{"formula": "ordered MnCoSi₀.₅Ge₀.₅(112̄0) surface", "sg": "#187", "case": "7.9 Å film", "xc": "PBEsol", "workfunction [eV]": 4.81}
{"formula": "AgAl", "sg": "C2/m", "case": "(100) surface, 12.2 Å film", "xc": "r2SCAN-L", "workfunction [eV]": 4.34}
{"formula": "Al₂Rh₃W", "case": "(101)-oriented slab, about 11 Å thick ({301} on the underlying tetragonal axes), with Co for the outermost Al", "xc": "r2SCAN", "workfunction [eV]": 4.19}
{"formula": "RhSr₂(311) surface", "sg": "#225", "case": "10.9 Å film", "xc": "WC", "remark": "doubtful: the cells may differ in a second way, such as a distortion that only some of them made, so their differences needn't come from the stated change", "workfunction [eV]": 2.43}